Calculated properties

At the DFT-PBEsol level, monoclinic InN$_{5}$Sc$_{4}$ (C2/m, No. 12) shows a lattice parameter a of 10.55 Å, a unit-cell parameter b of 3.198 Å, a unit cell dimension c of 7.801 Å, a D$_{calc}$ of 5.278 g/cc, a mean nearest-neighbor separation of 2.212 Å and an angle β between the conventional lattice vectors a and c of 119.3 deg.
According to PBE+D3(BJ), rhombohedral SbI3 (R-3) (under -0.5% of biaxial strain in the (0001) plane) has a lattice parameter a of 7.356 Å and a unit cell dimension c of 20.57 Å. Measurements on unstrained SbI3 (BiI3 type, R-3) find a = 7.466 Å.
At the DFT-PBE level, rhombohedral HfNiO$_{3}$ (R-3, No. 148) shows a lattice parameter a of 5.341 Å and a unit cell dimension c of 13.99 Å.
At the DFT-PBEsol level, hexagonal Co$_{2}$Li (P6$_{3}$/mmc, No. 194) shows a lattice parameter a of 4.671 Å and a unit cell dimension c of 7.543 Å.
According to DFT-PBEsol, hexagonal GaLuO$_{3}$ (P6$_{3}$/mmc, No. 194) has a lattice parameter a of 3.418 Å, a unit cell dimension c of 11.56 Å, a D$_{calc}$ of 8.310 g/cc, a mean nearest-neighbor separation of 1.980 Å and a mean bond length at the Lu site for 6-fold coordination of 2.205 Å. When GaLuO3 (phase not stated) is measured, the density is 8.8 g/cm³.
According to DFT-PBEsol, a C$_{\mathrm{Ge}}$ center (next to 4 Si) in tetragonal Ge$_{3}$Si$_{2}$Sn (I-4m2, No. 119) (doped with 3.7% carbon) has a lattice parameter a of 4.013 Å, a unit cell dimension c of 17.16 Å, a doped-site bond distance d$_{avg}$, averaged over the 4 nearest neighbours of 2.045 Å and a relative change in mean atomic volume of -2.334 %.
According to DFT-PBE, an O$_{\mathrm{N}}$ center in tetragonal BaCa$_{2}$NSb (P4/mmm, No. 123) (doped with 25% oxygen) has a lattice parameter a of 4.974 Å, a doped-site bond distance d$_{avg}$, averaged over the 6 nearest neighbours of 2.614 Å and a relative change in mean atomic volume of -0.727 %.
According to DFT-PBEsol, a lanthanum atom occupying a cerium lattice site in Co2CeSi2 (I4/mmm) (1 in 5) has a lattice parameter a of 3.894 Å, a unit cell dimension c of 9.786 Å, a doped-site bond distance d$_{avg}$, averaged over the 16 nearest neighbours of 3.094 Å and a relative change in mean atomic volume of 1.259 %.
At the DFT-PBE level, a Ga$_{\mathrm{Ge}}$ center in trigonal C$_{3}$GeSi$_{3}$Sn (P3m1, No. 156) (on 1 of 4 sublattice sites) shows a lattice parameter a of 3.367 Å, a unit cell dimension c of 11.61 Å, a doped-site bond distance d$_{avg}$, averaged over the 4 nearest neighbours of 2.324 Å and a relative change in mean atomic volume of -0.577 %.
According to DFT (LDA), rhombohedral GaInO$_{4}$Zn (R3m, No. 160) has a lattice parameter a of 3.278 Å, a unit cell dimension c of 25.48 Å, a D$_{calc}$ of 6.593 g/cc, a mean nearest-neighbor separation of 1.960 Å and a minimum nearest-neighbour distance of 1.893 Å. In experiments on GaInO4Zn (R-3m), the density is 6.1 g/cm³ (single crystal, epitaxial film, X-ray reflectivity).
According to DFT-PBE, AgCu2Al2 (R3m) has a lattice parameter a of 2.828 Å and a unit cell dimension c of 31.84 Å.
At the DFT-PBEsol level, a Sb$_{\mathrm{Si}}$ center in CrB-type CaSi (doped with 25% antimony) shows a lattice parameter a of 4.538 Å, a unit-cell parameter b of 10.91 Å, a unit cell dimension c of 3.951 Å, a doped-site bond distance d$_{avg}$, averaged over the 2 nearest neighbours of 2.776 Å and a relative change in mean atomic volume of 5.948 %.